Calculated properties

the reaction Zn(C2H5)(acac)* → Zn(C2H5)* + acac* on Co(0001), acac: acetylacetonate | r²SCAN+rVV10//rev-vdW-DF2 (remark: the same calculation in rev-vdW-DF2 missed its lab check; a bond is so stretched that an adsorbate may be little more than its pieces; the path may not begin at the reactant's pose; no saddle, as the path falls straight to the products; the top lies below the separated reactants or products) | energy of the proposed path's top above the adsorbed reactant: -0.02 eV
rutile (titanium(IV) oxide), Mo at an interstitial site | r²SCAN with HSE06 band edges (remark: a lower state may be missing; an unsure finite-size correction; the guest may have taken a host atom's site; such peaks were too low in GaN) | emission peak if radiative (hole capture at charge +4): 1.53 eV
low-cristobalite SiO2(101) carrying 4.9 single (Q³) SiOH groups per 100 Å², reaction O-GaMe2* + Me2NNH2 → O-GaMe(NHNMe2)* + CH4 (co-reactant's ligand exchange; following O-H* + GaMe3 → O-GaMe2* + CH4; the grafted Ga is bonded to one O and one OH of the surface), periodic cell with a 1.63 nm² cross section | RPBE//r²SCAN+rVV10 (remark: not checked against measurements) | reaction energy (from the separated reactants to the separated products): -0.45 eV | reaction energy (from the separated reactants to the separated products, at the best site found): -0.03 eV | reaction energy (from the separated reactants to the adsorbed products, before desorption): -0.24 eV | desorption energy of the gaseous product: -0.22 eV
tetragonal strontium titanium oxide (I4/mcm), Ir atom occupying a Ti lattice site, charge 0, spin 1/2, about C1 symmetry, nucleus: Ti with 6 O at 1.88 to 2.03 Å, 3.91 Å from the atom with the most spin, mean of 2 alike | HSE06 hybrid DFT (remark: not checked against measurements; some of the distortion may be the host's own) | quadrupole coupling eQVzz/h of ⁴⁷Ti: -6.18 MHz | field-gradient asymmetry η: 0.67
amorphous In-Ga-Zn oxide (In:Ga:Zn = 10:1:1), In atom (bonded to 5 O; 3.25 Å from the defect) at interstitial H (charge +1; as a hydroxyl; nearest metals In at 2.5 Å, In at 2.6 Å, In at 2.6 Å, In at 2.7 Å and In at 3.2 Å) | HSE06 on r²SCAN geometries (remark: such values missed their lab check, which had only other elements; a learned potential made the glass) | quadrupole coupling C_Q of ¹¹⁵In: 266 MHz
amorphous Ga-Zn oxide (Ga:Zn = 5:1), O atom (bonded to 2 Ga and 1 Zn; 3.07 Å from the defect) at an O vacancy (charge 0; the missing O was bonded to 2 Ga and 1 Zn; nearest metals Ga at 1.6 Å, Ga at 1.7 Å, Zn at 2.6 Å, Ga at 3.0 Å and Ga at 3.3 Å) | HSE06 on r²SCAN geometries (remark: such values missed their lab check; a learned potential made the glass) | quadrupole coupling C_Q of ¹⁷O: 6.55 MHz
adsorbed CH2CH on the silicon-terminated (210) surface of HfSi (indexed with b < c < a) | optB88-vdW//rev-vdW-DF2 (remark: the same calculation in rev-vdW-DF2 missed its lab check) | formation energy (against CH4(g) and H2(g)): 1.62 eV
NH3-mediated oxidation of the Ge-H linkage of cluster GeH(SiH3)2-H (SiGe model) by H2O2 in H2O, microsolvated by 3 additional waters, 1 M etchant with its components preassociated, oxidation in a single step | ωB97M-V/SMD//B3LYP-D4 (remark: this method missed its lab check) | Gibbs energy of the reactant complex relative to the separated reactants (25 °C): 28.7 kJ/mol | Gibbs energy of the product complex relative to the separated reactants (25 °C): -327.9 kJ/mol
amorphous Ga-Zn oxide (Ga:Zn = 2:1), O atom (bonded to 1 Ga and 3 Zn; 3.69 Å from the defect) at an O vacancy holding one H (charge +1; as H on metal; the missing O was bonded to 2 Ga and 1 Zn; nearest metals Ga at 2.1 Å, Zn at 2.4 Å, Ga at 2.5 Å, Ga at 2.6 Å and Zn at 3.2 Å) | HSE06 on r²SCAN geometries (remark: such values missed their lab check; a learned potential made the glass) | quadrupole coupling C_Q of ¹⁷O: -1.42 MHz
gas-phase ligand-exchange reaction Ta(CH3O)5 + SiH3N(CH3)2 → Ta(N(CH3)2)(CH3O)4 + SiH3OCH3 | collision-limit rate theory on r²SCAN-D4//ωB97X-D3(BJ) (remark: not checked against measurements; no saddle was found, and the real rate may be far lower) | log10 of an upper bound on the rate constant in cm³ molecule⁻¹ s⁻¹ (100 °C, high-pressure limit): -11.3 | log10 of an upper bound on the rate constant in cm³ molecule⁻¹ s⁻¹ (200 °C, high-pressure limit): -11.0 | log10 of an upper bound on the rate constant in cm³ molecule⁻¹ s⁻¹ (300 °C, high-pressure limit): -10.8 | log10 of an upper bound on the rate constant in cm³ molecule⁻¹ s⁻¹ (400 °C, high-pressure limit): -10.7
gaseous SiF3(iPr-amd), name: (N,N'-diisopropylacetamidinato)trifluorosilane | binary-encounter-Bethe (BEB) theory on Hartree-Fock orbitals with an ωB97M-V threshold (remark: this method missed its lab check) | peak total electron-impact ionization cross section: 27.2 Å²
a Ga dangling bond (backed by two As and one O) near the interface of Al2O3 on cation-terminated In0.5Ga0.5As(001), 0.5 Å into the In0.5Ga0.5As from interface 2, the lower cation-terminated (001) face of In0.5Ga0.5As against Al2O3, total charge 0, reaction: Ga-Cl + H2O → Ga-OH + HCl | RPBE + transition-state theory with a kT/h prefactor (remark: one path at one site in one model; not checked against measurements) | log10 of the zero-point-corrected forward rate per second (at 125 °C): -7.6 | log10 of the zero-point-corrected forward rate per second (at 400 °C): 1.0
a-InGaZnO (In:Ga:Zn = 2:1:3), O atom (bonded to 2 In and 2 Zn; 3.05 Å from the defect) at an O vacancy holding one H (charge +1; as H on metal; the missing O was bonded to 4 In; nearest metals In at 2.1 Å, In at 2.2 Å, In at 2.4 Å, In at 2.7 Å and Zn at 3.0 Å) | HSE06 on r²SCAN geometries (remark: such values missed their lab check; a learned potential made the glass; the sign means little, as η is near 1) | quadrupole coupling C_Q of ¹⁷O: 2.71 MHz
hydroxylated α-Al2O3(0001), with 15.3 bridging OH per nm², Zr atom (in a molecule with no bond to the surface; bonded to 3 N and 5 C) of intact adsorbed ZrCp(NMe2)3, coverage 0.73 per nm² | PBEsol ΔSCF on r²SCAN+rVV10 geometries (remark: not checked against measurements; less sure for a transition metal in a compound) | core-level Zr 3d5/2 binding-energy shift (relative to Zr bonded to 3 N and 5 C in gaseous ZrCp(NMe2)3): -0.87 eV
wurtzite GaN (P63mc), Mn on Ga's site next to interstitial F, charge +1, spin 1, about Cs symmetry, nucleus: Ga with 4 N at 1.93 to 2.01 Å, 3.24 Å from the atom with the most spin, mean of 2 alike | HSE06 hybrid DFT (remark: may be spin-contaminated; the isotropic part lacks core polarization) | principal ⁶⁹Ga hyperfine value (smallest in size): 27.6 MHz | principal ⁶⁹Ga hyperfine value (middle in size): 27.7 MHz | principal ⁶⁹Ga hyperfine value (largest in size): 32.9 MHz
monoclinic HfO2(001)/amorphous SiO2 stack, O atom (bonded to 4 Hf at 2.08 to 2.25 Å; 2.6 Å from the defect's centre; 5.1 Å into the monoclinic HfO2 from the interface) at an O vacancy (charge -2; 5.9 Å into the monoclinic HfO2 from the interface) in a stack | r²SCAN ΔSCF on HSE06 geometries (remark: atoms' shifts narrowly missed their lab check; one small model of the interface) | core-level O 1s binding-energy shift (relative to the same atom without the defect): -0.35 eV
reaction Cu(P(CH3)3)Cp(g) + 25/4 O2(g) → Cu(s) + P(CH3)3(g) + 5 CO2(g) + 5/2 H2O(g) | rev-vdW-DF2 (remark: this method missed its lab check, putting depositions too far uphill) | electronic reaction energy: -26.76 eV | reaction free energy with each gas at 1 bar (200 °C): -27.19 eV | reaction free energy with each gas at 1 bar (300 °C): -27.31 eV | reaction free energy with each gas at 1 bar (400 °C): -27.44 eV
amorphous Si3N4 with 4.3 NH2 and 4.3 NH per nm², etch step (*N)2(*NH)Si(NH2) + HF(g) + HF(g) → (*N)(*NH)SiF(NH2) + *NH + HF(g) (HF breaking the Si-N back bond (to *N), with a second HF as the proton's relay), at the Si that starts bonded to N at 1.71, N at 1.71, N at 1.81 and N at 1.85 Å, whose 1.81 Å bond breaks, 1.16 nm² cell | r²SCAN+rVV10 (remark: this method missed its lab check on barriers; a higher saddle may lie on the way; a proton is already shared or passed in the adsorbed state; its edge-sharing tetrahedra may be unusually reactive; one patch of a glass that a learned potential made; one site of one small amorphous model; the surface is metastable, as it has a lower form) | activation barrier (from the adsorbed state): 1.61 eV
amorphous gallium-zinc oxide (1:2 Ga:Zn), O atom (bonded to 1 Ga and 2 Zn at 1.80 to 1.91 Å), pristine, quenched model 5 | r2SCAN meta-GGA (remark: such values missed their lab check; a learned potential made the glass; the sign means little, as η is near 1) | quadrupole coupling C_Q of ¹⁷O: 5.27 MHz | field-gradient asymmetry η: 0.91
a-InGaZnO4 (low density, 5.24 g/cc), Zn atom (bonded to 4 O; 3.84 Å from the defect) at an O vacancy (charge +2; the missing O was bonded to 1 In, 1 Ga and 1 Zn; nearest metals Ga at 2.4 Å, In at 2.5 Å, Zn at 2.6 Å, Ga at 2.8 Å and Zn at 3.3 Å) | LAK on r²SCAN geometries (remark: such values missed their lab check; a learned potential made the glass) | quadrupole coupling C_Q of ⁶⁷Zn: -25.5 MHz
O DB with two Hf back bonds near the amorphous HfO2/monolayer MoS2 interface, z = 1.2 Å into amorphous HfO2, with z = 0 at interface 2 | r²SCAN+rVV10 (remark: one site in one model; a metastable level in HSE06; the same calculation in HSE06 missed its lab check) | transition level above valence band of monolayer MoS2 (0/-1): 0.02 eV
(111)-oriented Ge slab with each top Ge atom singly terminated by Cl, recoil ejection of GeCl from the surface, single 5.81 eV recoil event, entire GeCl fragment knocked perpendicularly away from the surface, initially held by 3 Ge–Ge bonds with its Ge atom 2.16 Å lower than the highest atom, lateral cell area 1.25 nm², 0 K | r²SCAN molecular dynamics | rise of the GeCl (at 16.56 fs): 0.52 Å | rise of the GeCl (at 34.95 fs): 1.04 Å | rise of the GeCl (at 56.76 fs): 1.53 Å | rise of the GeCl (at 82.99 fs): 2.03 Å | rise of the GeCl (at 114.25 fs): 2.57 Å | rise of the GeCl (at 145.51 fs): 3.06 Å
elementary step Al(CH3)3* → Al(CH3)2* + CH3* over the Al termination of Al3Ta(110) in the presence of preadsorbed bromine (7.2 atoms/nm²), simulation cell of 1.4 nm² in the surface plane | rev-vdW-DF2 (remark: this method missed its lab check on clean surfaces' barriers; the surface itself rearranges; the layer rearranges into a lower form than its reference; the layer has a lower arrangement that the search missed; counts from the reactant's rearranged layer; may include a further rebuilding of the surface) | activation barrier from the adsorbed reactant: 0.50 eV
amorphous In-Ga-Zn oxide (In:Ga:Zn = 4:1:1), In atom (bonded to 5 O at 2.02 to 2.36 Å), defect-free, quenched sample 6 | r2SCAN meta-GGA (remark: such values missed their lab check, which had only other elements; a learned potential made the glass; the sign means little, as η is near 1) | quadrupole coupling C_Q of ¹¹⁵In: -249 MHz | field-gradient asymmetry η: 0.92
acidic Si–O hydrolysis (cluster: SiF3-OSi(OH)3, model for: SiO2, etchant: aq. H3O⁺), 6 extra explicit H2O, [etchant] = 1 M, associative pathway | LC-ωPBE-D3(BJ)/SMD//B3LYP-D4 (remark: this method missed its lab check; the change with temperature is unreliable; probably too high, as the hydronium must stay beside the bond) | log10 of the Eyring rate per bond in s⁻¹ (80 °C, 1 mol/L of etchant): 4.2 | log10 of the Eyring rate per bond in s⁻¹ (160 °C, 1 mol/L of etchant): 3.8
diamond (Fd-3m) with As on 0.781% of the C sites (1.4×10²¹ cm⁻³), periodic array of neutral dopants, at the undoped r2SCAN lattice, no spin-orbit coupling | r2SCAN meta-GGA (remark: not checked against measurements) | band velocity relative to the undoped band's (corrected for the array's band folding, at the Fermi surface): 0.99 | spectral weight kept by the unfolded band (at the Fermi surface): 78 % | share of the band on As (at the Fermi surface): 8.3 % | share of the band on the replaced atom before doping (at the Fermi surface): 0.8 %
pristine Al(111), ordered monolayer of the sulfonic acid C12H26O3S (R-SO3H → RSO3* + ½ H2, R = dodecyl), surface density 3.63 molecules per nm², 1 in each cell | rev-vdW-DF2 | number of gauche bonds in the tails: 0 per cell | mean number of bonds to the surface: 2 per molecule | mean bond length from the molecule's O to the surface's Al: 1.94 Å
reaction Ni(tmeda)Cl2* → NiCl2* + tmeda* on Al/Ni-terminated NiAl(110) precovered with 3.0 CH3CH(CH2)CH3 per nm², 1.64 nm² cell, tmeda: tetramethylethylenediamine | optB88-vdW//rev-vdW-DF2 (remark: the same calculation in rev-vdW-DF2 missed its lab check on clean surfaces' barriers; the path may rise further; only an estimate, as no saddle converged) | activation barrier from the adsorbed reactant: 0.67 eV
zinc-blende indium monophosphide, C-P pair (C_P–P_In), -1 charge state, C_3v configuration | r2SCAN meta-GGA | bond length P-C (at the defect, 64-site cell, one k-point): 1.730 Å | net spin moment: 0 μB
gaseous Co(SiCl3), name: (trichlorosilyl)cobalt | G0W0@ωB97X-D3(BJ)//ωB97X-D3(BJ) (remark: not checked against measurements) | binding energy of occupied level 1 (counted from the highest, with levels of like energy grouped): 8.7 eV | binding energy of occupied level 2 (counted from the highest, with levels of like energy grouped): 8.8 eV | binding energy of occupied level 3 (counted from the highest, with levels of like energy grouped): 9.1 eV | binding energy of occupied level 4 (counted from the highest, with levels of like energy grouped): 9.4 eV | binding energy of occupied level 5 (counted from the highest, with levels of like energy grouped): 10.1 eV | binding energy of occupied level 6 (counted from the highest, with levels of like energy grouped): 11.0 eV
amorphous Ga2O3, O atom (bonded to 3 Ga at 1.81 to 1.96 Å), defect-free, quenched sample 8 | HSE06 on r²SCAN geometries (remark: such values missed their lab check; a learned potential made the glass) | quadrupole coupling C_Q of ¹⁷O: 5.93 MHz
the gas-phase ion-pair formation e⁻ + Ni(vtms)(CO)3 → Ni(CO)3⁻ + SiMe3(vinyl)⁺ + e⁻, vtms: vinyltrimethylsilane | r²SCAN-D4//ωB97X-D3(BJ) (remark: not checked against measurements; the double hybrid and the other functionals disagree) | thermochemical threshold energy at 0 K: 8.29 eV